Computed values

Compound; Case; Functional; Remark; Result
bare InAs(110) surface; "W atom (in F5W; bonded to 5 F, and to As of the surface) of the adsorbed product of the step WF6 → WF5* + F*, 0.64 nm⁻² coverage"; PBEsol ΔSCF on r²SCAN+rVV10 geometries; "not checked against measurements; the product may have lower forms; less sure, as electrons probably drifted into a level that the hole pulls down; less sure for a transition metal in a compound"; core-level W 4f7/2 binding-energy shift (relative to W bonded to 6 F in gaseous WF6) -5.60 eV
bare (111)-oriented aluminum surface; "W atom (in Cl4W; bonded to 4 Cl, and to 4 Al of the surface) of the adsorbed product of the step WCl5 → WCl4* + Cl*, 0.91 nm⁻² coverage"; PBEsol ΔSCF on r²SCAN+rVV10 geometries; "not checked against measurements; the product may have lower forms; about the mean of a spin-split line; less sure for a transition metal in a compound"; core-level W 4f7/2 binding-energy shift (relative to W bonded to 6 F in gaseous WF6, after adding the adsorbate-free surface's work function) -9.56 eV
bare (0001)-oriented cobalt surface; W atom (bonded to 6 F, and to Co of the surface) of intact adsorbed WF6, 1.19 nm⁻² coverage; r²SCAN ΔSCF on r²SCAN+rVV10 geometries; "not checked against measurements; partly dissociated, with a bond stretched by over 18%; about the mean of a spin-split line; less sure for a transition metal in a compound"; "core-level W 4f7/2 binding-energy shift (relative to W bonded to 6 F in gaseous WF6, after adding the adsorbate-free surface's work function) -7.05 eV; initial-state part of the W 4f7/2 shift (relative to W bonded to 6 F in gaseous WF6, after adding the adsorbate-free surface's work function) -2.41 eV; final-state (screening) part of the W 4f7/2 shift (relative to W bonded to 6 F in gaseous WF6, after adding the adsorbate-free surface's work function) -4.64 eV"
bare Ta(110); "W atom (in F4W; bonded to 4 F, and to Ta of the surface) of reacted WF6 (split into F4W (on Ta) and 2 × F (on Ta)), coverage 0.81 per nm²"; r²SCAN ΔSCF on r²SCAN+rVV10 geometries; "not checked against measurements; other products may be lower; less sure for a transition metal in a compound"; "core-level W 4f7/2 binding-energy shift (relative to W bonded to 6 F in gaseous WF6, after adding the adsorbate-free surface's work function) -8.61 eV; initial-state part of the W 4f7/2 shift (relative to W bonded to 6 F in gaseous WF6, after adding the adsorbate-free surface's work function) -4.17 eV; final-state (screening) part of the W 4f7/2 shift (relative to W bonded to 6 F in gaseous WF6, after adding the adsorbate-free surface's work function) -4.44 eV"
hydrogen-passivated Si0.5Ge0.5(100)-2×1 surface (one H on each dimer atom); "W atom (in F5W; bonded to 5 F, and to Si of the surface) of the adsorbed product of the step Si-H* + WF6 → Si-WF5* + HF, 0.82 nm⁻² coverage"; HSE06 ΔSCF on r²SCAN+rVV10 geometries; "not checked against measurements; one random arrangement of the alloy; the product may have lower forms; less sure, as electrons probably drifted into a level that the hole pulls down; less sure for a transition metal in a compound"; core-level W 4f7/2 binding-energy shift (relative to W bonded to 6 F in gaseous WF6) -6.03 eV